Computed values

- non-crystalline In–Ga–Zn oxide with [In]:[Ga]:[Zn] = 4:1:1, Zn atom (bonded to 4 O at 1.86 to 2.06 Å), defect-free, quenched sample 7: LAK on r2SCAN geometries (remark: such values missed their lab check; a learned potential made the glass) C_Q(⁶⁷Zn) -23.3 MHz
- non-crystalline In–Ga–Zn oxide with [In]:[Ga]:[Zn] = 1:1:2, Zn atom (neighbours O at 1.94, 1.97 and 2.06 Å; H at 1.85 Å; nearest metal In at 2.97 Å; 1.85 Å from the defect) at an O vacancy holding one H (charge -1; as H on metal; the missing O was bonded to 2 In and 2 Zn; nearest metals Zn at 1.7 Å, Zn at 2.0 Å, In at 2.1 Å, In at 2.1 Å and In at 3.1 Å): DFT-r2SCAN (remark: such values missed their lab check; a learned potential made the glass; it may ionize in a larger cell; metals trap two of the electrons, and in HSE06 such forms are almost never as stable as charge +1) C_Q(⁶⁷Zn) -26.6 MHz, asymmetry ηQ of the quadrupole coupling tensor 0.67